First-principles data

DFT-r2SCAN run on Rh2Ni intermetallic (Pmmn, orthorhombic), (001) face, 15.5-Å-thick slab finished: work function Φ = 4.65 eV
DFT-r2SCAN run on Nb2TiVO8 (niobium titanium vanadium oxide) (Cmmm, orthorhombic), (100) face, 9.9-Å-thick slab finished: surface energy = 1.16 J/m²
HSE06+D3(BJ) run on NbOCl2Br (C2), S substituting for Br, 1 in 6 (remark: doubtful) finished: theoretical max. energy gap near EF = 1.818 eV
mTASK run on GaAl3As4 (gallium aluminum arsenide) (I-42m, tetragonal) finished: theoretical max. energy gap near EF = 2.672 eV, theoretical HOMO-LUMO gap = 2.672 eV; vs measured: Ga0.25Al0.75As (alloy, F-43m): band gap 2.0 eV (300 K, indirect, Schottky barrier photoresponse)